First-principles data

second intermediate species in Si–N bond rupture via H$_{3}$PO$_{4}$ attack on Si(NH$_{2}$)$_{3}$-NHSiF$_{3}$ (a molecular model of silicon nitride) in water, 3 further explicit waters, etchant at 1 mol/L, associative path; at this point: adduct | ωB97M-V/SMD//B3LYP-D4 | Wiberg bond order (WBO) of the silicon–nitrogen bond to the leaving group 0.70 | intrinsic atomic orbital (IAO) charge on the Si center 1.73 e | IAO atomic charge on the departing N atom -1.20 e | Wiberg bond index (WBI) for the new Si-O bond 0.48
gas-phase dissociation MgCp → Mg + Cp | PBE0-D3(BJ)//ωB97X-D3(BJ) (remark: not checked against measurements) | ΔE$_{diss}$(0 K) 2.00 eV
gas-phase reaction SbCl3(NHMe2) → SbCl3 + HNMe2 | a collision-limit estimate on PBE0-D3(BJ) (remark: not checked against measurements) | log10 k$_{∞}$ (s⁻¹), upper bound, 200 °C 11.5 | log10 k$_{∞}$ (s⁻¹), upper bound, 300 °C 12.7
α-cristobalite SiO2(101) with 4.9 NH2 per nm², surface N atom (bonded to H and Si, and to Hf of the adsorbate; accepting an H bond from N; level with the adsorbate-free surface's top heavy atom) beside the adsorbed product of the step N-H* + Hf(NEtMe)4 → N-Hf(NEtMe)3* + HNEtMe, coverage 0.61 per nm² | PBEsol ΔSCF on r²SCAN+rVV10 geometries (remark: its lab check passed, but had no case like this; one of several forms of this termination; the surface is metastable, as it has a lower form; the product may have lower forms) | N 1s core-level binding energy (CLBE, from the surface's pre-adsorption vacuum level, aligned to one measured peak) 401.36 eV
amorphous In-Ga-Zn-O (In:Ga:Zn = 4:1:1), O atom (bonded to 3 In; 2.73 Å from the defect) at interstitial H (charge -1; as H on metal; nearest metals Zn at 1.7 Å, In at 2.1 Å, Ga at 2.2 Å, In at 3.2 Å and In at 3.7 Å) | r2SCAN meta-GGA (remark: not checked against measurements; a learned potential made the glass; usually not the lowest form at this charge; includes a lasting rearrangement of the glass; without the cell's charged background, about 0.2 eV higher per unit of positive charge; with the core hole its sign may differ) | initial-state O 1s core-level binding energy shift relative to the O average in the defect-free film -0.45 eV | initial-state O 1s core-level shift (CLS) from the same atom's binding energy in the pristine structure -0.01 eV
pair of neutral Te and Cs atoms in vacuum, lowest state found, E(AB) − E(A) − E(B) | scalar-relativistic ωB97M-V (remark: not checked against measurements) | interatomic potential at 2.4 Å 0.658 eV | interatomic potential at 2.6 Å -0.975 eV | interatomic potential at 2.8 Å -1.816 eV
hexafluoroacetylacetone (enol) adsorbed on Ru(0001), with a full layer of H in fcc hollows, not dissociated, surface concentration 0.99E14 cm-2 | r²SCAN+rVV10 | shortest nonbonded F···Ru distance between adsorbate F and surface Ru 3.54 Å | largest adsorption-induced change in C-F bond length 0.019 Å
bare GaAs(110), recoil ejection of As from the surface, kick along the outward normal to the As atom, which has 3 As-Ga bonds to the surface and is outermost, 1.35 nm² cell at 0 K | r2SCAN meta-GGA | mean length of its As-Ga bonds to the surface (before the kick) 2.44 Å | initial Bader charge of the As recoil atom -0.60 e | average Bader charge on the bonded Ga neighbours prior to recoil 0.66 e
W (110), bare, reaction HexSH → C6H13S* + H* (by C-H scission; HexSH = hexanethiol), 1.13 nm² periodic slab, gas held at 10 Pa | transition-state theory on optB88-vdW//r²SCAN+rVV10 (remark: r2SCAN+rVV10 missed its lab check on sticking probabilities; with estimated vibrations) | log10[k(250 °C)/s⁻¹] for the adsorbed precursor state reacting 5.8
diamond cubic Si (Fd-3m), Ge on Si's site next to Zn on Si's site, charge +1, spin 3/2, about C3v symmetry, nucleus: Si with 3 Si at 2.35 to 2.36 Å and 1 Ge at 2.39 Å, 3.95 Å from the atom with the most spin, mean of 3 alike | r²SCAN on HSE06 geometries (remark: the ground state is unsure; probably depends on the cell's size; sensitive to the k-mesh) | spin density integrated over the atom's Voronoi cell 0.040 electrons
β-Si3N4(0001) with 6.0 NH2 and 6.0 NH per nm², after adsorbing 4.0 HF per nm², reaction HF(g) → HF(surface, split or whole), 1.50 nm² cell | HSE06//r²SCAN+rVV10 (remark: not checked against measurements) | mean ΔE$_{rxn}$ from zero up to this coverage -1.04 eV | mean energy of reaction for raising the coverage from 2.7 per nm² to this value -1.02 eV
amorphous silicon oxycarbide with 9% C and no H (modelled as Si42C10O64), reaction Si-C + NH3 → Si-NH2 + H-C of one molecule with one Si-C bond, at one 1.97 Å bond picked as typical, with the attacked Si bonded to 3 O and 1 C, and the leaving C to 4 Si at angles of 100°, 110° and 111° to the bond, before the molecule comes | r²SCAN+rVV10 (remark: the glass is a bond-switching model) | atoms-in-molecules (AIM) charge on the Si undergoing attack 3.12 e | net Bader charge on the departing C -2.72 e
amorphous indium gallium oxide (1:5 In:Ga) with one O replaced by N, on a fourfold-coordinated O site with Ga (1.91, 2.06, 2.07 Å) and In (2.33 Å) neighbors in the pristine host | HSE06 (relaxed in HSE06) (remark: a learned potential made the glass; not checked against measurements, and a related check on crystals missed; one site in one model) | (0/+) defect level below the bottom of the conduction band 1.40 eV | (-/0) defect level below the bottom of the conduction band 1.93 eV | (-/+) defect level above the top of the valence band 1.56 eV | (0/+) defect level above the top of the valence band 1.83 eV | (-/0) defect level above the top of the valence band 1.30 eV
(10$\bar{1}$0)-oriented AlN whose outermost Al atoms each carry one NH$_{2}$ and whose outermost N atoms each carry one H, F atom (in F5W; bonded to W) of the adsorbed product of the step N-H* + WF6 → N-WF5* + HF, 1.08 nm⁻² coverage | r²SCAN on r²SCAN+rVV10 geometries (remark: the product may have lower forms) | net Bader charge of the fluorine atom in the ground state -0.68 e | final-state Bader charge of F, including the core-hole charge 0.03 e | gain in QTAIM electron population of the adsorbate due to the core hole (exaggerates the charge transfer) 0.33
reaction [NiCl2]2(g) + 7/5 Si2H6(g) → Ni2Si(s) + 2/5 SiHCl3(g) + 7/5 SiCl2(g) + 4 H2(g) | optB88-vdW//rev-vdW-DF2 (remark: this method missed its lab check, putting depositions too far uphill) | reaction energy without zero-point or thermal corrections -4.62 eV | Δ$_{r}$G at 200 °C, p$_{i}$ = 1 bar for every gas -6.33 eV | Δ$_{r}$G at 300 °C, p$_{i}$ = 1 bar for every gas -6.65 eV | Δ$_{r}$G at 400 °C, p$_{i}$ = 1 bar for every gas -6.97 eV
monoanion [Cu(C$_{3}$H$_{3}$N$_{2}$)$_{2}$]⁻ in water solution, linear, singlet, ligand bound by 2 ring N; ligand, in any protonation state: pyrazole | ωB97M-V/SMD//B3LYP-D4 with no outer waters | IAO-derived charge on the copper atom 0.64 e | mean intrinsic atomic orbital charge per pyrazole ligand -0.82 e